First-principles data

| Crystal | Symmetry | Functional | Volume per atom [Å^3/atom] |
|---|---|---|---|
| Si4Ge3C | P-43m, cubic | GFN1-xTB (tight binding) | 19.5 |